Computed values

DFT-r2SCAN gives palladium lead arsenide (Pd$_3$Pb$_2$As) [Cmc2$_1$, orthorhombic] a small-sphere absorption in water over the 400–700 nm range of 16 μm²/μm³ and a small-sphere absorption in water over the 700–1350 nm range of 3.9 μm²/μm³.
DFT-r2SCAN predicts that cerium magnesium silicide (Ce$_6$Mg$_{23}$Si) [Fm$\bar{3}$m, cubic] has a small-sphere absorption in water over the 400–700 nm range of 16 μm²/μm³ and a small-sphere absorption in water over the 700–1350 nm range of 4.3 μm²/μm³.
DFT-r2SCAN predicts that intermetallic AuInGa$_3$ [P2$_1$/m, monoclinic] has a small-sphere absorption in water over the 400–700 nm range of 6.9 μm²/μm³ and a small-sphere absorption in water over the 700–1350 nm range of 1.7 μm²/μm³.
DFT-r2SCAN gives intermetallic Y$_3$RuCu [Pmmn, orthorhombic] a small-sphere absorption in water over the 400–700 nm range of 16 μm²/μm³ and a small-sphere absorption in water over the 700–1350 nm range of 5.6 μm²/μm³.
DFT-r2SCAN predicts that Sc4AuSbO [Cmcm] has a small-sphere absorption in water over the 400–700 nm range of 21 μm²/μm³ and a small-sphere absorption in water over the 700–1350 nm range of 6.2 μm²/μm³.
DFT-r2SCAN predicts that intermetallic Sc$_5$Cu$_4$Au [P4/mmm, tetragonal] has a small-sphere absorption in water over the 400–700 nm range of 27 μm²/μm³ and a small-sphere absorption in water over the 700–1350 nm range of 8.7 μm²/μm³.
DFT-r2SCAN gives lanthanum palladium zinc arsenide (La$_2$Pd$_4$ZnAs$_3$) [P$\bar{4}$m2, tetragonal] a small-sphere absorption in water over the 400–700 nm range of 19 μm²/μm³ and a small-sphere absorption in water over the 700–1350 nm range of 8.2 μm²/μm³.
DFT-r2SCAN gives YRhGa [Pnma] a small-sphere absorption in water over the 400–700 nm range of 17 μm²/μm³ and a small-sphere absorption in water over the 700–1350 nm range of 5.3 μm²/μm³.
DFT-r2SCAN gives intermetallic HfTiNb$_4$ [P$\bar{1}$, triclinic] a small-sphere absorption in water over the 400–700 nm range of 15 μm²/μm³ and a small-sphere absorption in water over the 700–1350 nm range of 3.3 μm²/μm³.
DFT-r2SCAN predicts that intermetallic V$_6$AuGa [Pm$\bar{3}$, cubic] has a small-sphere absorption in water over the 400–700 nm range of 11 μm²/μm³ and a small-sphere absorption in water over the 700–1350 nm range of 3.5 μm²/μm³.
DFT-r2SCAN predicts that Zr$_4$AuC$_2$S [P$\bar{6}$m2, hexagonal] has a small-sphere absorption in water over the 400–700 nm range of 17 μm²/μm³ and a small-sphere absorption in water over the 700–1350 nm range of 6.1 μm²/μm³.
r2SCAN+rVV10 predicts that tantalum selenide (Ta$_2$Se) [P4/nmm, tetragonal] has a small-sphere absorption in water over the 400–700 nm range of 15 μm²/μm³ and a small-sphere absorption in water over the 700–1350 nm range of 4.4 μm²/μm³.
DFT-r2SCAN gives tungsten aluminum germanide (WAl$_6$Ge) [Pm$\bar{3}$, cubic] a small-sphere absorption in water over the 400–700 nm range of 6.5 μm²/μm³ and a small-sphere absorption in water over the 700–1350 nm range of 2.2 μm²/μm³.
DFT-r2SCAN gives LaNi2Ga3 [Cmcm] a small-sphere absorption in water over the 400–700 nm range of 16 μm²/μm³ and a small-sphere absorption in water over the 700–1350 nm range of 5.4 μm²/μm³.
DFT-r2SCAN predicts that intermetallic La$_2$CuZn$_3$Ga$_4$ [P$\bar{4}$m2, tetragonal] has a small-sphere absorption in water over the 400–700 nm range of 15 μm²/μm³ and a small-sphere absorption in water over the 700–1350 nm range of 5.9 μm²/μm³.
DFT-r2SCAN predicts that VRh2Pt [P4/mmm] has a small-sphere absorption in water over the 400–700 nm range of 6.9 μm²/μm³ and a small-sphere absorption in water over the 700–1350 nm range of 2.3 μm²/μm³.
DFT-r2SCAN predicts that intermetallic Zn$_2$Ga$_2$Sn [I4/mmm, tetragonal] has a small-sphere absorption in water over the 400–700 nm range of 4.3 μm²/μm³ and a small-sphere absorption in water over the 700–1350 nm range of 1.4 μm²/μm³.
r2SCAN+rVV10 predicts that GeTeSe [Pmm2, orthorhombic] has a small-sphere absorption in water over the 400–700 nm range of 9.4 μm²/μm³ and a small-sphere absorption in water over the 700–1350 nm range of 7.6 μm²/μm³.
DFT-r2SCAN gives calcium yttrium scandium sulfide (CaY$_2$ScS$_4$) [P2/m, monoclinic] a small-sphere absorption in water over the 400–700 nm range of 48 μm²/μm³ and a small-sphere absorption in water over the 700–1350 nm range of 7.9 μm²/μm³.
DFT-r2SCAN predicts that intermetallic Mg$_5$Ga$_6$ [Cmmm, orthorhombic] has a small-sphere absorption in water over the 400–700 nm range of 11 μm²/μm³ and a small-sphere absorption in water over the 700–1350 nm range of 4.7 μm²/μm³.
DFT-r2SCAN predicts that VFePd6 [P4/mmm] has a small-sphere absorption in water over the 400–700 nm range of 10 μm²/μm³ and a small-sphere absorption in water over the 700–1350 nm range of 2.6 μm²/μm³.
DFT-r2SCAN gives intermetallic Au$_8$ZnIn$_2$ [Immm, orthorhombic] a small-sphere absorption in water over the 400–700 nm range of 22 μm²/μm³ and a small-sphere absorption in water over the 700–1350 nm range of 2.0 μm²/μm³.
DFT-r2SCAN gives intermetallic La$_3$Rh$_3$Sn [Cmcm, orthorhombic] a small-sphere absorption in water over the 400–700 nm range of 14 μm²/μm³ and a small-sphere absorption in water over the 700–1350 nm range of 6.1 μm²/μm³.
DFT-r2SCAN predicts that ScBC [Immm, orthorhombic] has a small-sphere absorption in water over the 400–700 nm range of 18 μm²/μm³ and a small-sphere absorption in water over the 700–1350 nm range of 5.4 μm²/μm³.
DFT-r2SCAN predicts that NbAs (niobium arsenide) [I4$_1$md, tetragonal] has a small-sphere absorption in water over the 400–700 nm range of 11 μm²/μm³ and a small-sphere absorption in water over the 700–1350 nm range of 3.9 μm²/μm³.
DFT-r2SCAN gives intermetallic DyZnAl [P6$_3$/mmc, hexagonal] a small-sphere absorption in water over the 400–700 nm range of 19 μm²/μm³ and a small-sphere absorption in water over the 700–1350 nm range of 6.5 μm²/μm³.
DFT-r2SCAN gives Fe$_3$Al (triiron aluminide) [P4/mmm, tetragonal] a small-sphere absorption in water over the 400–700 nm range of 16 μm²/μm³ and a small-sphere absorption in water over the 700–1350 nm range of 6.1 μm²/μm³.
DFT-r2SCAN predicts that intermetallic Nb$_2$V$_4$W$_3$ [P$\bar{3}$m1, trigonal] has a small-sphere absorption in water over the 400–700 nm range of 11 μm²/μm³ and a small-sphere absorption in water over the 700–1350 nm range of 4.8 μm²/μm³.
DFT-r2SCAN gives intermetallic LaNiAl$_4$ [Pmma, orthorhombic] a small-sphere absorption in water over the 400–700 nm range of 12 μm²/μm³ and a small-sphere absorption in water over the 700–1350 nm range of 3.9 μm²/μm³.
DFT-r2SCAN gives zirconium niobium boride (ZrNb$_2$B$_6$) [P6/mmm, hexagonal] a small-sphere absorption in water over the 400–700 nm range of 21 μm²/μm³ and a small-sphere absorption in water over the 700–1350 nm range of 3.8 μm²/μm³.
DFT-r2SCAN predicts that intermetallic LaCu [Cmcm, orthorhombic] has a small-sphere absorption in water over the 400–700 nm range of 25 μm²/μm³ and a small-sphere absorption in water over the 700–1350 nm range of 4.6 μm²/μm³.
DFT-r2SCAN gives intermetallic Sr$_2$Au$_3$Ga$_5$ [Ibam, orthorhombic] a small-sphere absorption in water over the 400–700 nm range of 23 μm²/μm³ and a small-sphere absorption in water over the 700–1350 nm range of 4.8 μm²/μm³.